| Formula | Method | Result |
|---|---|---|
| oxygen adsorbed on Hf(0001) | BEEF-vdW (VASP) | oxygen adsorption energy (θ = 1/4 ML) -5.89 eV; adsorption energy of oxygen on increasing the coverage from 1/4 to 1/2 ML -5.76 eV; differential O chemisorption energy (1/2 → 1 ML) -5.24 eV; work-function change Δφ at 1/4 monolayer -0.13 eV; out-of-plane O vibration frequency at 1/4 monolayer 429 cm^-1 |
| Ga_Si defect coordinated to 1 Ti and 4 Si at site 2 in plane 2 of Si/a-Ti₀.₅₀Si₀.₅₀ junction sample 7 | a tunnelling model on HSE06 with spin–orbit coupling | base-10 logarithm of the contact resistivity in Ω·cm² -8.72 |